Computed values

1. PuBaLiBr₆ [#163]: r2SCAN+U n(Ba 5p) per atom summed over filled states 6.0, Ba 5p-band center vs. VBM (occupied states) -12.19 eV, n(Pu 6d) per atom summed over filled states 1.8, n(Pu 5f) per atom summed over filled states 5.2, Pu 5f-band center vs. VBM (occupied states) -0.56 eV, n(Br 4p) per atom summed over filled states 5.5
2. α-VTeO₄: r2SCAN+U+rVV10 n(V 3d) per atom summed over filled states 3.0, V 3d-band center vs. VBM (occupied states) -3.43 eV, n(Te 5s) per atom summed over filled states 1.4, Te 5s-band center vs. VBM (occupied states) -9.43 eV, n(Te 5p) per atom summed over filled states 1.8, Te 5p-band center vs. VBM (occupied states) -5.59 eV
3. IrCs₂F₇ [#15]: r²SCAN n(Cs 5p) per atom summed over filled states 6.0, Cs 5p-band center vs. VBM (occupied states) -6.31 eV, n(Ir 5d) per atom summed over filled states 6.1, Ir 5d-band center vs. VBM (occupied states) -3.94 eV, n(F 2p) per atom summed over filled states 5.6, F 2p-band center vs. VBM (occupied states) -3.74 eV
4. Cu4Au5Ga [P4/mmm]: r²SCAN n(Cu 3d) per atom summed over filled states 9.8, centre of gravity of the occupied Cu 3d states with respect to the Fermi energy -2.53 eV, n(Au 5d) per atom summed over filled states 9.7, centre of gravity of the occupied Au 5d states with respect to the Fermi energy -4.90 eV, n(Ga 4s) per atom summed over filled states 1.3, centre of gravity of the occupied Ga 4s states with respect to the Fermi energy -6.65 eV
5. AuCuSc₂C [#123]: r²SCAN n(Sc 3d) per atom summed over filled states 1.8, centre of gravity of the occupied Sc 3d states with respect to the Fermi energy -2.53 eV, n(Cu 3d) per atom summed over filled states 9.6, centre of gravity of the occupied Cu 3d states with respect to the Fermi energy -3.54 eV, n(Au 5d) per atom summed over filled states 9.6, centre of gravity of the occupied Au 5d states with respect to the Fermi energy -5.08 eV
6. α-VNaO₃: r²SCAN n(V 3d) per atom summed over filled states 2.9, V 3d-band center vs. VBM (occupied states) -2.81 eV, n(O 2p) per atom summed over filled states 4.8, O 2p-band center vs. VBM (occupied states) -1.77 eV
7. CaNa₆Br₈ [#225]: r2SCAN+rVV10 n(Br 4p) per atom summed over filled states 5.7, Br 4p-band center vs. VBM (occupied states) -0.91 eV
8. SrPd2AlSn [P4/nmm]: r²SCAN n(Sn 5p) per atom summed over filled states 3.0, centre of gravity of the occupied Sn 5p states with respect to the Fermi energy -2.66 eV
9. Mn₃Cu₃Te₈ [#166]: r²SCAN n(Te 5p) per atom summed over filled states 4.5, centre of gravity of the occupied Te 5p states with respect to the Fermi energy -3.02 eV
10. NaTlGa2Cl8 [R-3]: r2SCAN+rVV10 n(Tl 6s) per atom summed over filled states 2.0, Tl 6s-band center vs. VBM (occupied states) -2.35 eV, n(Tl 6p) per atom summed over filled states 0.6, n(Ga 4s) per atom summed over filled states 0.8, Ga 4s-band center vs. VBM (occupied states) -7.40 eV, n(Ga 4p) per atom summed over filled states 1.5
11. Al₂Ag₃Sr₃ [#62]: r²SCAN n(Ag 4d) per atom summed over filled states 9.8, centre of gravity of the occupied Ag 4d states with respect to the Fermi energy -5.25 eV, n(Al 3p) per atom summed over filled states 3.0, centre of gravity of the occupied Al 3p states with respect to the Fermi energy -1.87 eV
12. NbZrC₂ [#123]: r²SCAN n(Zr 4d) per atom summed over filled states 2.8, n(Nb 4d) per atom summed over filled states 3.8, n(C 2p) per atom summed over filled states 3.3, centre of gravity of the occupied C 2p states with respect to the Fermi energy -3.74 eV
13. La2IrPt3Sb4 [P-4m2]: r²SCAN n(Pt 5d) per atom summed over filled states 9.1, centre of gravity of the occupied Pt 5d states with respect to the Fermi energy -3.92 eV, n(Sb 5s) per atom summed over filled states 1.6, centre of gravity of the occupied Sb 5s states with respect to the Fermi energy -10.20 eV, n(Sb 5p) per atom summed over filled states 3.3, centre of gravity of the occupied Sb 5p states with respect to the Fermi energy -4.23 eV
14. VSnSe₄ [#12]: r2SCAN+rVV10 n(Sn 5s) per atom summed over filled states 1.3, centre of gravity of the occupied Sn 5s states with respect to the Fermi energy -7.68 eV, n(Sn 5p) per atom summed over filled states 2.1, n(V 3d) per atom summed over filled states 3.6, centre of gravity of the occupied V 3d states with respect to the Fermi energy -1.87 eV, n(Se 4p) per atom summed over filled states 4.4
15. Au5Al2Bi [Immm]: r²SCAN n(Au 5d) per atom summed over filled states 9.7, centre of gravity of the occupied Au 5d states with respect to the Fermi energy -5.01 eV, n(Al 3p) per atom summed over filled states 2.3, centre of gravity of the occupied Al 3p states with respect to the Fermi energy -4.20 eV, n(Bi 6s) per atom summed over filled states 1.9, centre of gravity of the occupied Bi 6s states with respect to the Fermi energy -11.04 eV
16. Ru₄NiP₃ [#186]: r²SCAN n(Ni 3d) per atom summed over filled states 8.8, centre of gravity of the occupied Ni 3d states with respect to the Fermi energy -2.28 eV, n(Ru 4d) per atom summed over filled states 7.4, centre of gravity of the occupied Ru 4d states with respect to the Fermi energy -2.80 eV, n(P 3p) per atom summed over filled states 3.3, centre of gravity of the occupied P 3p states with respect to the Fermi energy -5.65 eV
17. Hf3ZrCo2 [Pmc21]: r²SCAN n(Hf 5d) per atom summed over filled states 3.1, centre of gravity of the occupied Hf 5d states with respect to the Fermi energy -2.10 eV, n(Zr 4d) per atom summed over filled states 3.1, centre of gravity of the occupied Zr 4d states with respect to the Fermi energy -2.03 eV, n(Co 3d) per atom summed over filled states 7.9, centre of gravity of the occupied Co 3d states with respect to the Fermi energy -1.93 eV
18. PdNiAs [#189]: r²SCAN n(Ni 3d) per atom summed over filled states 8.9, centre of gravity of the occupied Ni 3d states with respect to the Fermi energy -2.23 eV, n(Pd 4d) per atom summed over filled states 9.2, centre of gravity of the occupied Pd 4d states with respect to the Fermi energy -3.49 eV, n(As 4s) per atom summed over filled states 1.6, centre of gravity of the occupied As 4s states with respect to the Fermi energy -12.53 eV
19. Hf3NiIr2Zn2Al [Amm2]: r²SCAN n(Zn 3d) per atom summed over filled states 9.9, centre of gravity of the occupied Zn 3d states with respect to the Fermi energy -7.23 eV, n(Al 3p) per atom summed over filled states 2.5, centre of gravity of the occupied Al 3p states with respect to the Fermi energy -3.39 eV
20. CaCrO₅As [#19]: r2SCAN+U n(O 2p) per atom summed over filled states 5.0, O 2p-band center vs. VBM (occupied states) -4.28 eV
21. SnAu₂La [#194]: r²SCAN n(La 5d) per atom summed over filled states 2.2, centre of gravity of the occupied La 5d states with respect to the Fermi energy -2.66 eV, n(La 4f) per atom summed over filled states 0.2, centre of gravity of the occupied La 4f states with respect to the Fermi energy -2.27 eV, n(Au 5d) per atom summed over filled states 9.6, centre of gravity of the occupied Au 5d states with respect to the Fermi energy -4.61 eV
22. ordered Hf₀.₅Zr₀.₅Cu₃ [#148]: r²SCAN n(Hf 5d) per atom summed over filled states 3.4, centre of gravity of the occupied Hf 5d states with respect to the Fermi energy -2.92 eV, n(Zr 4d) per atom summed over filled states 3.4, centre of gravity of the occupied Zr 4d states with respect to the Fermi energy -2.82 eV, n(Cu 3d) per atom summed over filled states 9.7, centre of gravity of the occupied Cu 3d states with respect to the Fermi energy -3.66 eV
23. PtNi₃ [#44]: r²SCAN n(Ni 3d) per atom summed over filled states 8.8, centre of gravity of the occupied Ni 3d states with respect to the Fermi energy -2.16 eV, n(Pt 5d) per atom summed over filled states 9.0, centre of gravity of the occupied Pt 5d states with respect to the Fermi energy -4.17 eV
24. Mg2ZrPt3 [P4/mmm]: r²SCAN n(Zr 4d) per atom summed over filled states 3.1, centre of gravity of the occupied Zr 4d states with respect to the Fermi energy -2.85 eV, n(Pt 5d) per atom summed over filled states 9.2, centre of gravity of the occupied Pt 5d states with respect to the Fermi energy -3.67 eV